Calculated properties

HSE06 hybrid DFT run on θ-MnN [I4/mmm, tetragonal], vanadium atom occupying a manganese lattice site, 1 out of 16 finished: substitution energy E_sub = -1.77 eV
r2SCAN+D3(BJ) run on cubic AuMgSb [F-43m, cubic], (110) facet, thickness t = 13.7 Å finished: calculated energy gap = 0.00 eV